Calculated properties

Calculations on a Ga atom (bonded to 5 O; 3.69 Å from the defect) at an O vacancy holding two H (charge 0; as two H on metals; the missing O was bonded to 4 In; nearest metals In at 2.1 Å, In at 2.2 Å, In at 2.4 Å, In at 2.6 Å and In at 3.8 Å) in amorphous InGaZnO_x (In/Ga/Zn molar ratio 3/1/1) with DFT-r2SCAN (remark: not checked against measurements; a learned potential made the glass; the structure isn't a minimum in HSE06; with the core hole its sign may differ) yield an initial-state Ga 1s binding-energy shift (relative to its element's mean in the defect-free film) of -0.03 eV and an initial-state Ga 1s binding-energy shift (relative to the same atom without the defect) of -0.13 eV.
With DD-PBE0 on HSE06 geometries, we obtain for Li_Al–Ga_Al in 2H-aluminium nitride (charge +1, spin 3/2, about Cs symmetry, nucleus: Al with 4 N at 1.87 to 1.89 Å, 1.89 Å from the atom with the most spin, mean of 2 alike) a quadrupole coupling eQVzz/h of ²⁷Al of 3.98 MHz and a net spin on the atom (in its Voronoi cell) of -0.003 electrons.
With r2SCAN-D4/SMD//B3LYP-D4, we obtain for F⁻-mediated splitting of GeH2(SiH3)-SiH3 (SiGe model cluster) at its Ge–Si bond under aqueous conditions (2 further explicit waters, etchant at 1 mol/L, an alternative to the lowest path found, direct path with no adduct) (remark: this method missed its lab check; ωB97M-V's barriers for Ge and SiGe are far above those from measured etch rates) a Gibbs energy barrier at 25 °C (largest rise from the reactants or any minimum reached first) of 154.8 kJ/mol.
With rev-vdW-DF2//r2SCAN+rVV10, we obtain for the etch step H2O2(g) → H2O (near the surface, with no covalent bond to it) + O (on the site's neighbour Si and a further C), with the surface's Si-C parted (the first reaction of H2O2 near the C-Si back bond of (*Si)3CH) on 4H-SiC(000-1), with one H on each top C atom (0.98 nm² cell) (remark: not checked against measurements; on the hexagonally stacked one of this polytype's two terraces) an adsorption energy before reaction (negative if bound) of -0.20 eV and a reaction energy (from the separated reactants to the product) of -2.01 eV.
Calculations on the Ta(CH3)3Cl2* → Ta(CH3)3Cl* + Cl* step on Al-terminated Al3Ta(110) at a CH3 precoverage of 7.2 nm⁻² (1.4 nm² cell) with RPBE//rev-vdW-DF2 (remark: the layer has a lower arrangement that the search missed; only an estimate, as no saddle converged; the reactant is unbound in this method, so this means little) yield an activation barrier from the adsorbed reactant of 2.84 eV.
With DFT-HSE06, we obtain for Ta_Hf–Ga_Hf in hafnium zirconate in Pc, no. 7 (polar orthorhombic phase, Hf and Zr in alternate (001) planes, charge +1, spin 1/2, about C1 symmetry, nucleus: O with 1 Ga at 2.02 Å, 1 Zr at 2.35 Å and 1 Hf at 2.37 Å, with the most spin) (remark: a lower, rearranged state exists) a principal ¹⁷O hyperfine value (smallest in size) of 72.3 MHz, a principal ¹⁷O hyperfine value (middle in size) of 73.5 MHz, a principal ¹⁷O hyperfine value (largest in size) of -293 MHz and a core-polarization part of the isotropic ¹⁷O hyperfine coupling of 105 MHz.
Calculations on diffusion of the pair of substitutional Mo and a vacancy on Si sites in bulk C54 TiSi2 with RPBE (remark: not checked against measurements) yield a migration barrier of 1.11 eV.
Calculations on an O atom (bonded to 3 In; 3.59 Å from the defect) at an O vacancy (charge 0; the missing O was bonded to 1 In and 2 Ga; nearest metals Ga at 1.5 Å, In at 2.1 Å, Ga at 2.1 Å, In at 3.0 Å and In at 3.5 Å) in amorphous indium-gallium oxide (2:1 In:Ga) with HSE06 on r2SCAN geometries (remark: such values missed their lab check; a learned potential made the glass) yield a quadrupole coupling C_Q of ¹⁷O of 6.00 MHz.
Calculations on gaseous GeMe(OMe)3 (name: trimethoxy(methyl)germane) with G0W0@ωB97X-D3(BJ)//ωB97X-D3(BJ) yield a binding energy of occupied level 1 (counted from the highest, with levels of like energy grouped) of 10.5 eV, a binding energy of occupied level 2 (counted from the highest, with levels of like energy grouped) of 10.6 eV, a binding energy of occupied level 3 (counted from the highest, with levels of like energy grouped) of 11.3 eV, a binding energy of occupied level 4 (counted from the highest, with levels of like energy grouped) of 12.1 eV, a binding energy of occupied level 5 (counted from the highest, with levels of like energy grouped) of 12.9 eV and a binding energy of occupied level 6 (counted from the highest, with levels of like energy grouped) of 14.5 eV.
With DFT-r2SCAN, we obtain for O transport along the Σ9 (221) symmetric [1-10]-tilt grain boundary in face-centered cubic Ag (remark: this method missed its lab check) an energy of the substitutional O above the most stable state of O there of 0.39 eV and an energy of the interstitial O above the most stable state of O there of 0.00 eV.
Calculations on the first transition state in the aqueous cleavage of the Ge-O bond of GeH(SiH3)2-OH (a cluster model of SiGe) by water (3 further explicit waters, in pure water, associative path; at this point: Ge-O forms and 2 H transfers) with ωB97M-V/SMD//B3LYP-D4 yield a Ge-O Wiberg bond order (bond to the leaving group) of 0.40, an intrinsic atomic orbital charge on the central Ge of 0.43 e, an intrinsic atomic orbital charge on the leaving O of -0.72 e and a Ge-O Wiberg bond order (forming bond) of 0.26.
Calculations on O_N–Fe_Ga in hexagonal gallium mononitride (charge +1, spin 5/2, about Cs symmetry, nucleus: Ga with 4 N at 1.94 to 1.95 Å, 3.2 Å from the atom with the most spin, mean of 2 alike) with DD-PBE0 on HSE06 geometries yield a quadrupole coupling eQVzz/h of ⁶⁹Ga of -4.39 MHz and a net spin on the atom (in its Voronoi cell) of 0.012 electrons.
With optB88-vdW//rev-vdW-DF2, we obtain for the reaction 1/2 W(s) + SiH4(g) → 1/2 WSi2(s) + 2 H2(g) (remark: not checked against measurements) an electronic reaction energy of -0.47 eV, a reaction free energy with each gas at 1 bar (200 °C) of -0.96 eV, a reaction free energy with each gas at 1 bar (300 °C) of -1.05 eV and a reaction free energy with each gas at 1 bar (400 °C) of -1.15 eV.
With optB88-vdW//rev-vdW-DF2, we obtain for the transfer of one iodine atom from CH3CH2I* to the surface, leaving C2H5*, on Mo(110) initially covered with 2.3 EtCp groups/nm² (1.75 nm² cell) (remark: not checked against measurements) a reaction energy (each species adsorbed separately) of -1.77 eV.
With r2SCAN+rVV10//rev-vdW-DF2, we obtain for the reaction C2H5* → CH3CH* + H* on Al-terminated D023-ZrAl3(110) (remark: the same calculation in rev-vdW-DF2 missed its lab check) an activation barrier from the adsorbed reactant of 1.25 eV.
Calculations on a vacancy on the Si site near the interface of the HfO2/SiO2 layers on Si(110) (0.6 Å into the Si from interface 4, the lower (110) face of Si against SiO2, at a site bonded to 1 O + 3 Si) with DFT-HSE06 (remark: one site in one model; the defect moves or rebonds away from this site; includes a wider rearrangement of the stack; not converged with the cell's size; this method missed its lab check) yield an effective correlation energy U (charge +1) of -0.70 eV, an effective correlation energy U (charge 0) of 2.24 eV and an effective correlation energy U (charge -1) of -0.72 eV.